DFT results

crystal  method  remark  surface reaction energy ΔE, each adsorbate in its own cell [eV]
Ru(PF3)4* → Ru(PF3)3* + PF3* on Ru(0001)  optB88-vdW//rev-vdW-DF2  this method puts whole depositions too far uphill  -1.29
the reaction cyclo[C(CHCH3)CHCHCHCHCH]* + O* → cyclo[C(CHCH2)CHCHCHCHCH]* + OH* on Mo(321)  rev-vdW-DF2  not checked against measurements  0.29